## Si diffusion step along Si⁰–Si³⁺–O in SiO2/Si(110) interface model A (entry 8, d(Si–Si) = 2.34 Å, ∠Si–O–Si = 134°)
r²SCAN (CP2K, relaxed) results
defect formation energy E_form, taking the atom in crystalline silicon as the reference: 3.92 eV
reaction energy of the hop: -0.628 eV